First-principles data

## AlSb, using the GaSb cell parameters
DFT-PBE results
bulk modulus B_0: 51 GPa
measured: unstrained AlSb (F-43m): bulk modulus = 58.1 GPa

## Al2Cu4Pt (R3m)
PET-OMAD-S (machine-learned potential) results
bulk modulus B_0: 139 GPa

## Al7Ag (P-6m2)
PET-OMat-S (machine-learned potential) results
bulk modulus B_0: 77 GPa

## Mg2CdZn2Te5 (Imm2)
MACE-MPA-0 (machine-learned potential) results
bulk modulus B_0: 39 GPa

## CoMn (Pm-3m)
MACE-MPA-0 (machine-learned potential) results
bulk modulus B_0: 180 GPa

## ordered Ta0.5Nb0.5P (Imm2)
DFT-PBE results
bulk modulus B_0: 197 GPa

## In3Ga2AlN6 (Cm)
GFN1-xTB (tight binding) results
bulk modulus B_0: 86 GPa

## TiMoSi2 (Pmmm)
DFT (LDA) results
bulk modulus B_0: 186 GPa

## AlScO3 (R-3), R3-ordered, unlike-pair fraction 64%
rigid-ion Morse (force field) results
bulk modulus B_0: 238 GPa
measured: AlScO3 (orthorhombic perovskite, Pnma): bulk modulus = 232 GPa (298 K)

## TiTaC2 (P4/mmm)
DFT-PBE results
bulk modulus B_0: 291 GPa

## ZnCoMg2O4 (P4mm)
MACE-MPA-0 (machine-learned potential) results
remark: not the ground state
bulk modulus B_0: 154 GPa

## NaCl-type HgTe
DFT (LDA) results
bulk modulus B_0: 67 GPa
measured: HgTe (zincblende, F-43m): bulk modulus = 43 GPa

## Al2Ga3InN6 (Cm)
PET-OMat-S (machine-learned potential) results
bulk modulus B_0: 164 GPa

## Al2RhCo (P4/mmm)
DFT-PBE results
bulk modulus B_0: 185 GPa

## PtNiCu2Al4 (Pmmm)
DFT-PBE results
bulk modulus B_0: 154 GPa

## Li (Im-3m)
DFT-PBE results
bulk modulus B_0: 14 GPa
measured: bulk modulus = 11.55 GPa (isothermal)